Q: What does r2SCAN+rVV10 give for MnNi$_{2}$S$_{6}$ (C2/m, No. 12)?
A: The mean layer spacing is 5.549 angstrom.

Q: What does HSE06 give for a lead atom occupying an arsenic lattice site (Pb$_{\mathrm{As}}$) in Ca$_{2}$AlGeAs (P$\bar{1}$, No. 2) (1 in 6)?
A: The theoretical widest band gap in the vicinity of the Fermi level is 0.224 eV, the theoretical occupied-unoccupied gap is 0.224 eV, the net μ$_{spin}$ per cell is 1 Bohr magnetons and the largest atomic spin magnetic moment is 0.223 Bohr magnetons.

Task: estimate the r2SCAN result for the (101) surface of WMo9 (P4/mmm) (9.2 Å film) (remark: doubtful).
Answer: electronic density of states near the Fermi level (within about 0.2 eV) 0.767 states/eV per atom

Task: estimate the HSE06 result for a (1 1 0)-oriented surface of LuZn$_{2}$ (Imma, No. 74) (3.7 Å film) (remark: doubtful: it includes the strain energy of another functional's geometry).
Answer: E$_{surf}$ 1.42 J/m²

Q: What does rVV10 give for a two-dimensional crystal of ZrGeSeTe$_{3}$ (Cmc2$_{1}$, No. 36) (2 layers)?
A: The electron effective mass is 0.44 m₀.

Q: What does PBEsol give for HfNb2Ge (Cmcm)?
A: The minimum optical phonon frequency ω$_{min}$ at the Γ point (imaginary modes negative) is 57.21 cm^-1.

Q: What does r2SCAN give for BaAuGe (P6$_{3}$/mmc, No. 194)?
A: The electronic density of states near the Fermi level (within about 0.4 eV) is 0.705 states/eV per atom.

Task: estimate the PBEsol result for Ba3In2O4S2 (I4/mmm).
Answer: hole eff. mass (directional harmonic avg.) 0.434 m₀, Voigt–Reuss–Hill shear modulus 33.60 GPa, Young's modulus E in the Hill approximation 87.66 GPa, elastic tensor component C$_{11}$ 129.6 GPa and elastic tensor component C$_{12}$ 98.96 GPa

Q: What does SOGGA give for the neutral indium self-interstitial (In$_{\mathrm{i}}$) in CaLa$_{3}$In$_{12}$ (P4/mmm, No. 123) (32-atom cell)?
A: The electronic density of states near the Fermi level (within about 0.4 eV) is 0.491 states/eV per atom.

Task: estimate the r2SCAN result for the (110) surface of Ti3GeC (Cmcm) (9.1 Å film).
Answer: electronic density of states near the Fermi level (within about 0.2 eV) 0.734 states/eV per atom

Q: What does vdW-DF3-opt2 give for a (10$\bar{1}$1)-oriented surface of Ta$_{5}$Ni$_{8}$ (R$\bar{3}$m, No. 166) (8.1 Å film) (remark: doubtful: it includes the strain energy of another functional's geometry)?
A: The E$_{surf}$ is 2.80 J/m².

Q: What does PET-OMat-S (machine-learned potential) give for Hg substituting for Cd in stannite Cu2CdGeSe4 (I-42m) (1 in 5)?
A: The ΔE$_{sub}$ is 0.79 eV.

Task: estimate the r2SCAN result for a (0 1 0)-oriented surface of monoclinic europium diiodide (8.1 Å film).
Answer: largest atomic spin magnetic moment 6.630 Bohr magnetons

Q: What does HSE06 give for ZrVO$_{4}$F (C2/m, No. 12)?
A: The average distance from V to its 4 nearest neighbors is 1.695 angstrom.

Task: estimate the LDA result for the (110) surface of Hf2RuRh (P4/mmm) (9.1 Å film).
Answer: electronic density of states near the Fermi level (within about 0.2 eV) 0.481 states/eV per atom

Task: estimate the r2SCAN+D3(BJ) result for a lithium atom occupying an aluminum lattice site (Li$_{\mathrm{Al}}$) in AlN (aluminium nitride) (1 in 36).
Answer: ΔE$_{sub}$ 6.23 eV